Hole carriers in LaYCu2O2Te2 [P4mm] was studied in r2SCAN with spin–orbit coupling, where its maximum power factor per unit relaxation time (PF/τ) for Seebeck magnitudes ≥ 100 μV/K at 300 K equals 5.1 ×10¹⁰ W/(m K² s) and its maximum power factor per unit relaxation time (PF/τ) for Seebeck magnitudes ≥ 100 μV/K at 600 K equals 20 ×10¹⁰ W/(m K² s).
Within HSE06 with spin–orbit coupling, hole carriers in TiSi2O6 [C2/c] is found to have a max. power factor/τ (T = 300 K) of 12 ×10¹⁰ W/(m K² s), a max. power factor/τ (T = 600 K) of 18 ×10¹⁰ W/(m K² s) and a max. power factor/τ (T = 900 K) of 22 ×10¹⁰ W/(m K² s).